Simulation summary

Q: What does DFT (r2SCAN) give for Rb$_{3}$CoAg$_{2}$H$_{9}$ in R$\bar{3}$m, No. 166?
A: The ε$_{1}$ at 633 nm is 3.5 and the dielectric loss factor ε″ at 633 nm wavelength is 2.1.

Q: What does DFT (r2SCAN) give for Sr$_{3}$LaCu$_{2}$O$_{8}$ in Amm2, No. 38?
A: The ε$_{1}$ at 633 nm is 1.8 and the dielectric loss factor ε″ at 633 nm wavelength is 4.0.

Q: What does DFT (r2SCAN) give for Hf$_{5}$ZrN$_{5}$ in C2/m, No. 12?
A: The ε$_{1}$ at 633 nm is -8.9 and the dielectric loss factor ε″ at 633 nm wavelength is 17.

Q: What does DFT (r2SCAN) give for Fe$_{2}$CoPdN in P4/mmm, No. 123?
A: The ε$_{1}$ at 633 nm is 2.9 and the dielectric loss factor ε″ at 633 nm wavelength is 17.

Q: What does DFT (r2SCAN) give for Ti$_{2}$MoAl in Fm$\bar{3}$m, No. 225?
A: The ε$_{1}$ at 633 nm is 1.7 and the dielectric loss factor ε″ at 633 nm wavelength is 23.

Task: estimate the DFT (r2SCAN) result for La$_{3}$Rh$_{8}$Bi in R3m, No. 160.
Answer: ε$_{1}$ at 633 nm -5.1 and dielectric loss factor ε″ at 633 nm wavelength 24

Task: estimate the DFT (r2SCAN) result for Y$_{2}$NiIr in P2$_{1}$/m, No. 11.
Answer: ε$_{1}$ at 633 nm -2.5 and dielectric loss factor ε″ at 633 nm wavelength 26

Task: estimate the DFT (r2SCAN) result for LiLaSn$_{2}$ in Cmcm, No. 63.
Answer: ε$_{1}$ at 633 nm 2.7 and dielectric loss factor ε″ at 633 nm wavelength 16